DFT results

compound	space group	case	theory	result
monoclinic Cu2GeS3	Cc	-	r2SCAN+D3(BJ)-ATM	mean atomic volume 18.0 Å3/atom
SeO3	No. 167	-	EV93	theoretical energy band gap 1.08 eV
Cr23C6	Fm-3m	Re substituting for Cr (12-fold site), 1 in 23	r2SCAN+rVV10	near-Fermi-level density of states (DOS, window half-width ≈ 0.4 eV) 0.775 states/eV per atom
(110) Ti2WRh surface	No. 123	slab thickness = 8.7 Å	MVS	near-Fermi-level density of states (DOS, window half-width ≈ 0.2 eV) 0.964 states/eV per atom
Li8O2BrCl3	No. 38	-	DFT (r2SCAN)	electron effective mass 0.53 m_e
Cu3AsTe4	No. 31	Pb on the As site (Pb_As), 1 out of 4	hybrid DFT (HSE06)	near-Fermi-level density of states (DOS, window half-width ≈ 0.4 eV) 0.203 states/eV per atom
ZnTaF6	No. 71	-	DFT (r2SCAN)	unit cell dimension a 5.651 angstrom; b 5.653 angstrom; lattice constant c 7.991 angstrom; ρ 4.688 g/cm3; average nearest-neighbor distance 1.987 angstrom; average distance between Ta and its 6 nearest neighbours 1.983 angstrom
Mg4Sc5Al	No. 123	neutral Al on the Mg site (Al_Mg) (8-fold site), cell size N_atoms = 40	r2SCAN+rVV10	near-Fermi-level density of states (DOS, window half-width ≈ 0.4 eV) 0.839 states/eV per atom